First-principles data

Task: estimate the r²SCAN+rVV10 result for a single Zn adatom at a close-packed step of fcc Co(100) (remark: this method missed its lab check on barriers).
Answer: hopping activation energy on the upper side of the step, on the terrace 0.387 eV, diffusion barrier for hopping along the lower step edge 0.346 eV, activation energy for hopping down over the step edge, starting at the upper edge 0.388 eV, E_ES (hopping), descent saddle relative to terrace saddle 0.090 eV, E_a for step descent by exchange (initial state at the upper step edge) 0.766 eV and Schwoebel barrier for exchange at the step edge (descent saddle less terrace saddle) 0.468 eV

Task: estimate the PBEsol on HSE06 geometries result for Al on Si's site next to Al on Si's site in ZrSiO4 (I41/amd) (charge -1, spin 1/2, about Cs symmetry, nucleus: Al with 4 O at 1.70 to 1.81 Å, part of the defect, 1.81 Å from the atom with the most spin) (remark: this charge is never the stable one).
Answer: atomic spin population (Voronoi partitioning) -0.005 electrons

Task: estimate the DD-PBE0 on HSE06 geometries result for substitutional Cr on the Ga site in wurtzite gallium(III) nitride (charge -1, spin 2, about C3v symmetry, nucleus: Ga with 4 N at 1.91 to 1.96 Å, 3.19 Å from the atom with the most spin, mean of 3 alike).
Answer: ⁶⁹Ga quadrupolar coupling constant C_Q -8.93 MHz and atomic spin population (Voronoi partitioning) 0.004 electrons

Task: estimate the optB86b-vdW on r²SCAN geometries result for substitutional Zn on the Al site in Ru₂Al₃ (I4/mmm) (the lowest of the inequivalent sites) (remark: not checked against measurements).
Answer: solution energy of Zn relative to bulk Zn and bulk Al 1.16 eV

Task: estimate the r²SCAN with HSE06 band edges result for substitutional vanadium on the Ga site in ordered Ga₀.₁₂₅Al₀.₈₇₅N (Cm) (an ordered alloy, in the growth that favours it most, with chemical potentials relative to the elements of -1.68 eV for V and -0.27 eV for Ga) (remark: not checked against measurements).
Answer: formation energy (charge +2, Fermi level at VBM) -2.73 eV, formation energy (charge +1, Fermi level at VBM) -1.03 eV, formation energy (charge 0, Fermi level at VBM) 1.53 eV, formation energy (charge -1, Fermi level at VBM) 6.29 eV, formation energy (charge -2, Fermi level at VBM) 11.89 eV and formation energy with the Fermi level at midgap 1.53 eV

Task: estimate the r²SCAN molecular dynamics result for the recoil ejection of Ni from the surface of bare Ni(110) slab (kick along the outward normal to the Ni atom, which has 7 Ni-Ni bonds to the surface and is outermost, 0.68 nm² cell at 0 K, one trajectory after a recoil of 5.728 eV).
Answer: outward normal displacement of Ni at t = 13.68 fs 0.58 Å, outward normal displacement of Ni at t = 25.4 fs 1.02 Å, outward normal displacement of Ni at t = 41.56 fs 1.55 Å, outward normal displacement of Ni at t = 60.96 fs 2.08 Å, outward normal displacement of Ni at t = 80.51 fs 2.53 Å and outward normal displacement of Ni at t = 109.64 fs 3.06 Å

Q: What does harmonic transition-state theory on optB88-vdW//rev-vdW-DF2 give for the conversion of adsorbed N₂O to adsorbed N₂ plus adsorbed oxygen on Ru(0001) covered beforehand by 1.3 DMBD per nm² (1.59 nm² cell, dmbd: 2,3-dimethylbutadiene) (remark: the same calculation in rev-vdW-DF2 missed its lab check on clean surfaces' barriers)?
A: The log10 k_fwd (s⁻¹) at 200 °C is 12.9, the log10 k_fwd (s⁻¹) at 300 °C is 13.0, the log10 k_fwd (s⁻¹) at 400 °C is 13.1, the log₁₀(k_−1/s⁻¹), reverse step, per site with θ = 1 for each reacting adsorbate, T = 300 °C is -13.6 and the common logarithm of the reaction probability per surface collision from the gas phase at 300 °C, layer blocking not included is 0.0.

Q: What does HSE06-D3//r²SCAN+rVV10 give for CoCp(CO)2 adsorbed on bare β-Si3N4(0001) (coverage 0.67 per nm², intact) (remark: not checked against measurements; the surface is metastable, as it has a lower form)?
A: The E_ad (negative values indicate attraction to the surface) is -6.70 eV.

Task: estimate the r²SCAN ΔSCF on r²SCAN+rVV10 geometries result for a C atom (in C9H21O3Ti; bonded to 3 H and C; one of 6 alike) of the adsorbed product of the step O-H* + Ti(OiPr)4 → O-Ti(OiPr)3* + iPrOH on HfO₂(-111) (monoclinic, hydroxylated, 2.3 terminal OH nm⁻² + 2.3 bridging OH nm⁻²) (coverage 0.76 per nm²) (remark: not checked against measurements; the product may have lower forms).
Answer: core-level C 1s binding-energy shift (relative to C bonded to 3 H and C in gaseous Ti(OiPr)4) -0.34 eV and initial-state part of the C 1s shift (relative to C bonded to 3 H and C in gaseous Ti(OiPr)4) 0.57 eV

Q: What does HSE06 give for a Zr self-interstitial in monoclinic zirconium oxide (P2₁/c) (net spin 1 μB at charge +3 and 0 μB at charge +2)?
A: The configuration-coordinate difference ΔQ between the q = +3 and q = +2 equilibrium geometries is 2.09 amu^½ Å and the peak atomic displacement for the +3/+2 charge-state pair is 0.14 Å.

Task: estimate the G0W0@ωB97X-D3(BJ)//ωB97X-D3(BJ) result for gaseous AlCl2(NiPr2) (name: dichloro(diisopropylamido)aluminium) (remark: not checked against measurements).
Answer: ionization energy of occupied level 14, counted from the highest, degenerate levels grouped 15.1 eV, ionization energy of occupied level 15, counted from the highest, degenerate levels grouped 15.9 eV, ionization energy of occupied level 16, counted from the highest, degenerate levels grouped 16.8 eV, ionization energy of occupied level 17, counted from the highest, degenerate levels grouped 18.5 eV, ionization energy of occupied level 18, counted from the highest, degenerate levels grouped 20.0 eV and ionization energy of occupied level 19, counted from the highest, degenerate levels grouped 22.5 eV

Task: estimate the r²SCAN+rVV10 with HSE06 band edges result for substitutional Sr on the Al site in ordered AlSb₀.₅As₀.₅ (P-4m2) (an ordered alloy) (remark: spin-orbit coupling matters here, and is left out; this method missed its lab check).
Answer: donor level (0/+1) above E_v 0.16 eV, donor level (0/+1) below E_c 1.17 eV, acceptor level (−1/0) above E_v 0.52 eV and acceptor level (−1/0) below E_c 0.82 eV

Q: What does r²SCAN+rVV10//rev-vdW-DF2 give for the fragmentation of surface-bound Si₃H₈ into surface-bound SiH₃SiH₂ and SiH₃ on silicon-terminated NbSi₂(10-12) with 13.7 predeposited silicon atoms per square nanometer (1.53 nm² cell) (remark: the same calculation in rev-vdW-DF2 missed its lab check on clean surfaces' barriers; the layer has a lower arrangement that the search missed; it binds differently on the clean surface; the clean surface's value is doubtful)?
A: The change in transition-state energy from the clean surface, with both energies relative to the gas is 1.87 eV.

Q: What does RPBE//r²SCAN+rVV10 give for the reaction NH2* + H* → NH* + H2(g) (elimination from an adsorbed fragment; the group's H leaves with the other site's H) at two bonded surface atoms (Al-NH2 and N-H) on otherwise bare AlN(10-10) (1.23 nm² cell) (remark: not checked against measurements; a structure isn't fully relaxed; the surface rearranged as it relaxed)?
A: The E_a from the start of the path is 5.35 eV.

Task: estimate the RPBE//rev-vdW-DF2 result for SiHCl₃* → SiCl₃* + H* on Co/Si-terminated CoSi(100) with 1.3 iPr-amd per nm² (1.56 nm² cell, iPr-amd: N,N'-diisopropylacetamidinate) (remark: it binds differently on the clean surface; the clean surface's cell may differ in width; the clean surface's value is doubtful).
Answer: change in transition-state energy from the clean surface, with both energies relative to the gas 1.55 eV

Q: What does LC-ωPBE-D3(BJ)/SMD//B3LYP-D4 give for the oxidation of the Si-Si bond of SiH₂-Si by H₂O₂ with HCl in water, on an edge of a ten-atom silicon cage capped with H as on a (100) face (cluster model) (3 further explicit waters, etchant at 1 mol/L, its parts already together, one-step oxidation) (remark: this method missed its lab check; the change with temperature is unreliable)?
A: The log10 of the Eyring rate constant per bond (s⁻¹) at 80 °C and 1 M preassociated etchant is -10.7.

Task: estimate the DD-PBE0 on HSE06 geometries result for substitutional B on the Si site next to substitutional F on the O site in sinoite (disilicon dinitride oxide) (charge -1, spin 1/2, about C1 symmetry, nucleus: N with 3 Si at 1.69 to 1.91 Å, 1.91 Å from the atom with the most spin) (remark: this charge is never the stable one).
Answer: a_iso(¹⁴N) 78.9 MHz, ¹⁴N anisotropic hyperfine constant b (A∥ = a + 2b) 4.49 MHz, ¹⁴N NQCC -2.12 MHz and atomic spin population (Voronoi partitioning) 0.118 electrons

Task: estimate the DD-PBE0 result for interstitial H in amorphous In-Hf-O with an In/Hf atomic ratio of 5/1 (155-atom sample no. 4, Fermi level at the conduction band minimum, against ½H2) (remark: a learned potential made the glass; not checked against measurements).
Answer: formation energy at the most stable site in charge state +1 -0.89 eV and formation energy of the charge -1 defect at its most stable site, with only hydrides counted in the -1 state 0.47 eV

Task: estimate the r2SCAN result for substitutional S on the O site next to substitutional Zr on the Si site in low quartz (silicon dioxide) (charge +3, C1 symmetry, atom: the defect's S, with 1 O and 1 Si as neighbours).
Answer: ∠O–S–Si 119 degrees

Task: estimate the PBEsol result for Ruddlesden-Popper Sr4Ti3O10 with 2 Ba for Sr in 2 formula units (lowest arrangement found, stress-free, space group Cm, the ideal Ruddlesden-Popper cell's axes a ≤ b) (remark: the same calculation in r2SCAN+rVV10 missed its lab check; functionals disagree on whether it's polar; the cell is polar, so this may be a frozen ferroelectric's response).
Answer: frequency of the soft mode polarized along a 49 1/cm, soft-mode frequency along the b axis 49 1/cm, soft-mode frequency (E ∥ c) 176 1/cm, relative contribution of the soft mode to the lattice dielectric constant along a 0.41, Δε_soft/ε_ion along b 0.41 and relative weight of the soft mode in the phonon part of the permittivity (E ∥ c) 0.11

Q: What does PBEsol on HSE06 geometries give for substitutional Ga on the Ti site next to an O-site vacancy in rutile titania (P4₂/mnm) (charge +2, spin 1/2, about C1 symmetry, nucleus: O with 2 Ti at 1.90 to 2.01 Å and 1 Ga at 1.95 Å, 2.68 Å from the atom with the most spin)?
A: The ¹⁷O A_iso is -0.92 MHz, the anisotropic part b of the ¹⁷O hyperfine interaction (A∥ = a_iso + 2b) is -4.57 MHz, the oxygen-17 quadrupole coupling constant (QCC) is -2.79 MHz and the atomic spin population (Voronoi partitioning) is 0.027 electrons.

Q: What does LAK on r²SCAN geometries give for the P63mc phase of AlN incorporating 1.3×10²¹ Se atoms per cm³ in place of 2.78% of its N atoms (periodic array of neutral dopants, at the undoped r2SCAN lattice, site symmetry m, no spin-orbit coupling) (remark: not checked against measurements)?
A: The shift due to doping of the lowest-energy majority-spin level arising from the splitting of the valence band maximum (VBM) is -0.554 eV, the spectral weight carried by the lowest level split from the top of the valence band, for majority spin is 8 %, the shift of the second-lowest majority-spin VBM-derived level upon doping is 0.027 eV and the host VBM character of the second-lowest VBM-derived majority-spin level is 89 %.

Task: estimate the HISS result for a Ga vacancy near the interface of SiO2 on the polar faces of GaN (3.9 Å into the GaN from interface 2, the N face, (000-1), of GaN against SiO2, at a site bonded to 4 N) (remark: one site in one model; the defect moves or rebonds away from this site; not converged with the cell's size; an unsure charge correction; the same calculation in HSE06 missed its lab check).
Answer: E(+4/+3) − E_V, with E_V of GaN 0.52 eV and E(+3/0) − E_V, with E_V of GaN 1.34 eV

Task: estimate the r²SCAN on r²SCAN+rVV10 geometries result for 2H-MoS₂ (P63/mmc) doped on the S site to Se/(Se + S) = 6.25% (2.3×10²¹ cm⁻³) (bulk layered crystal, periodic array of neutral dopants, at the undoped r2SCAN+rVV10 lattice, no spin-orbit coupling) (remark: not checked against measurements).
Answer: electron–dopant scattering potential (rms matrix element × cell volume) for states 1.14 Å⁻¹ apart and 0.02 eV from the band edge 6 eV Å³

Q: What does transition-state theory with Eckart tunneling on ωB97M-V//ωB97X-D3(BJ) give for the gas-phase protolysis Ga(C2H5)2(CH3O) + CH3OH → Ga(C2H5)(CH3O)2 + C2H6 (remark: this method missed its lab check on rates)?
A: The log10 of the per-collision reaction probability at 100 °C in the high-pressure limit is -12.0, the log10 of the per-collision reaction probability at 200 °C in the high-pressure limit is -10.8, the log10 of the per-collision reaction probability at 300 °C in the high-pressure limit is -9.9 and the log10 of the per-collision reaction probability at 400 °C in the high-pressure limit is -9.2.

Q: What does binary-encounter-Bethe (BEB) theory on Hartree-Fock orbitals with an ωB97M-V threshold give for gaseous In(NMe2)3 (name: tris(dimethylamido)indium) (remark: this method missed its lab check)?
A: The maximum total electron ionization cross section σ_max is 27.8 Å².

Q: What does r2SCAN give for Al substituting for Ru at the Σ9 (221)[1-10] symmetric tilt grain boundary in CsCl-type RuAl (substituting for Ru 2.9 Å from the boundary plane, one antisite atom per 0.80 nm²) (remark: not checked against measurements)?
A: The E_seg relative to a substitutional site in bulk RuAl (negative if bound) is -0.54 eV.

Q: What does rev-vdW-DF2 give for an adlayer of acac on Al/Cu-terminated θ-CuAl2(101) (1.41 nm² cell, acac: acetylacetonate)?
A: The work function at a coverage of 0.7 per nm² is 3.71 eV, the adsorbate Bader charge, averaged over the adlayer, at 0.7 adsorbates/nm² is -1.02 e, the work function at a coverage of 1.4 per nm² is 3.18 eV, the adsorbate Bader charge, averaged over the adlayer, at 1.4 adsorbates/nm² is -1.05 e, the work function at a coverage of 2.1 per nm² is 2.82 eV and the adsorbate Bader charge, averaged over the adlayer, at 2.1 adsorbates/nm² is -1.10 e.

Q: What does LC-ωPBE-D3(BJ)/SMD//B3LYP-D4 give for the aqueous cleavage of the Y-O bond of YCl2(H2O)-OY(OH)2(H2O) (a cluster model of Y2O3) by F⁻ (3 further explicit waters, etchant at 1 mol/L, a path on which the metal first binds the new group) (remark: this method missed its lab check; includes the metal's uptake of water; the metal may hold too few waters; forms with a further bridge, which can be much lower, were left out)?
A: The G(intermediate) − G(separated reactants) at 25 °C (bond intact, new non-aqua ligand on the metal) is -106.0 kJ mol⁻¹, the Gibbs free energy of TS2 (Y–O bond cleavage with H transfer) relative to the separated reactants at 25 °C is -55.0 kJ mol⁻¹ and the ΔG(separated reactants → product complex) at 25 °C is -69.2 kJ mol⁻¹.

Q: What does r²SCAN+rVV10 give for a Cl atom (bonded to In, and to Al of the surface; one of 3 alike) of intact adsorbed InCl3 on bare α-Al2O3(0001) (coverage 0.73 per nm²)?
A: The d_Cl-In is 2.51 Å, the Cl(adsorbate)-Al(surface) bond distance is 2.30 Å and the vertical offset Δz from the highest non-H atom of the pre-adsorption surface is 2.6 Å.

Task: estimate the r²SCAN on r²SCAN+rVV10 geometries result for a surface Zn atom (bonded to O and 2 F, and to Cl of the adsorbate; 1.3 Å below the adsorbate-free surface's top heavy atom) beside reacted SiCl4 (split into Cl3Si (on O) and Cl (on Zn)) on fluorinated wurtzite-phase ZnO(10-10) carrying 11.9 F/nm² (coverage 0.75 per nm²) (remark: the surface is metastable, as it has a lower form; other products may be lower).
Answer: net Bader charge of the zinc atom in the ground state 1.35 e and Bader charge on core-ionised Zn, counting the hole's positive charge 1.94 e

Q: What does LAK on r²SCAN geometries give for an O atom (bonded to 1 In, 2 Ga and 1 Zn; to 1 In, 1 Ga and 2 Zn without the defect; 3.15 Å from the defect) at an O vacancy (charge +2; the missing O was bonded to 2 In and 1 Ga; nearest metals Ga at 2.3 Å, In at 2.5 Å, Zn at 2.6 Å, In at 2.9 Å and Zn at 3.2 Å) in amorphous InGaZnO4 (cooled at 3 K/ps) (remark: such values missed their lab check; a learned potential made the glass; includes a lasting rearrangement of the glass)?
A: The C_Q(¹⁷O) is 2.53 MHz.